Computed values

Within transition-state theory on HSE06-D3(BJ)//r²SCAN+rVV10, the reaction O-H* + Mo(NtBu)2(NMe2)2 → O-Mo(NtBu)2(NMe2)* + HNMe2 (Mo(NtBu)2(NMe2)2 = bis(tert-butylimido)bis(dimethylamido)molybdenum) at a full inhibitor layer of (dimethylamino)trimethylsilane (bound by SiMe3(NMe2) + H* → SiC3H9* + C2H7N; 2.8 per nm²), less one molecule per cell, on amorphous SiO2 surface bearing 4.1 OH groups per nm² (1.45 nm² cell, gas at 10 Pa) (remark: not checked against measurements; one patch of a glass that a learned potential made; the slab has a lower form; with estimated vibrations) is found to have an Arrhenius activation energy for reaction from the adsorbed state (250 °C) of 0.24 eV, a log k (base 10, k in s⁻¹) for the surface reaction from the adsorbed state at 250 °C of 9.0, a lg(k_rev/s⁻¹), T = 250 °C of 9.0 and a log10 of the reaction probability at 250 °C of -3.8.